Simulation summary

[DFT-PBEsol] ScBAlN3 [#156] (remark: doubtful: the gap is so narrow that the bands may be inverted): me* = 0.40 m_0
[rev-vdW-DF2] MoSeTe [#186], under 4 GPa pressure: me* = 0.46 m_0
[DFT-PBE] Ge2Sc2S2Te3 [#8]: me* = 0.59 m_0
[DFT-PBEsol] CaZnC2O6 [#148]: me* = 1.02 m_0
[DFT-r2SCAN] Pb2ZrHfO6 [Fm-3m]: me* = 0.29 m_0
[WC] ScNbO4 (scandium niobate) [#115], with the lattice vectors of AlNbO4 (remark: doubtful): me* = 0.63 m_0
[DFT-PBE] ordered AlP0.5As0.5 [#160], under 2 GPa pressure: me* = 0.32 m_0
[AM05] LiSbZr2O6 [#123]: me* = 0.45 m_0